Simulation summary

Crystal; Space group; System; Theory; V/N [Å³/atom]
AuNaORb2; P4/mmm; -; PBEsol+D3(BJ); 26.1
GeS2Se2Zn2; Fmm2; (1,1) superlattice; DFT-LDA; 21.3
Ge4Ni2PdPt; Pm; (2,2) superlattice; GGA-PBE; 15.2
ordered Hf1.5Zr1.5O; P312; (2,2) superlattice; GGA-PBEsol; 17.0